Computed values

When Mg₃CdF₈ (Cmmm, no. 65) ((100) biaxial strain, ε = -1.5%) is calculated with HSE06@PBE, the theoretical direct band gap is 7.506 eV.

We ran DFT-LDA on Ca₂AuO₂I (R3̄m, no. 166) and found that its theoretical direct band gap is 2.603 eV.

When calcium pyroniobate (Ca₂Nb₂O₇) (C2/m, no. 12) ((001) biaxial strain, ε = +2%) is calculated with HSE06 hybrid DFT, the theoretical direct band gap is 5.817 eV.

When Pb₂S₃ (R3̄, no. 148) is calculated with HSE06 hybrid DFT, the theoretical direct band gap is 0.876 eV.

When K₂TaNbO₆ (Imm2, no. 44) is calculated with DFT (PBEsol), the theoretical direct band gap is 1.899 eV.

We ran vdW-DF3-opt1 on TiBr₂I₂ (Cmmm, no. 65) (under +1.8% shear between [001] and [100]) and found that its theoretical direct band gap is 0.275 eV.

When RbYIn₂Cl₆ (R3, no. 146) is calculated with HSE06 hybrid DFT, the theoretical direct band gap is 4.773 eV and the orientationally averaged effective hole mass (harmonic average) is 2.285 m_e.

When C18H10Cl2O2Se2 (P-1) is calculated with r2SCAN+rVV10, the theoretical direct band gap is 1.291 eV.

When Ca₂GeSb₂ (Cmc2₁, no. 36) is calculated with r2SCAN meta-GGA, the theoretical direct band gap is 0.515 eV.

Measurements on unstrained ZnO (adamantine, P63mc) find a band gap of 3.3 eV (300 K). We ran M08-HX on zinc oxide (ZnO) (P3m1, no. 156) ((0001) biaxial strain, ε = +3.6%) and found that its theoretical direct band gap is 5.744 eV and its median energy of optical transitions is 14.23 eV.

We ran Hartree-Fock on Sb₂Se₂Te (R3m, no. 160) and found that its theoretical direct band gap is 4.623 eV.

When Ga₃Se₂S (P3m1, no. 156) (at a pressure of 8 GPa) is calculated with vdW-DF-cx, the theoretical direct band gap is 1.169 eV.